First-principles data

Compound; System; Method; Remark; Fermi level above the conduction band edge [eV]
AlP (F-43m) with Sn on 1.56% of the Al sites (3.8×10²⁰ cm⁻³); periodic array of neutral dopants, at the undoped r2SCAN lattice, no spin-orbit coupling; LAK on r²SCAN geometries; not checked against measurements; 0.202